Simulation summary

Crystal  Case  Functional  Remark  log10 k (Eyring, per bond, k in s⁻¹, 80 °C, 1 M preassociated etchant)
SiF<sub>3</sub>-SiH<sub>3</sub> + HF<sub>2</sub>⁻ + NH<sub>4</sub>⁺ (aqueous Si–Si cleavage, Si cluster model)  3 extra explicit H2O, [preassociated etchant] = 1 M, associative mechanism  ωB97M-V/C-PCM//B3LYP-D4  this method missed its lab check; the change with temperature is unreliable  2.0